First-principles data

H diffusion along the Σ5 (310)[001] symmetric tilt grain boundary in fcc Rh
functional: DFT-PBEsol
remark: the same calculation in r2SCAN missed its lab check
energy of H in the substitutional position above its ground-state configuration there: 1.33 eV
interstitial H energy relative to the most stable H site there: 0.00 eV

H diffusion along the Σ9 (114)[1-10] symmetric tilt grain boundary in bcc Mo
functional: RPBE
remark: the same calculation in r2SCAN missed its lab check
energy of H in the substitutional position above its ground-state configuration there: 1.44 eV
interstitial H energy relative to the most stable H site there: 0.00 eV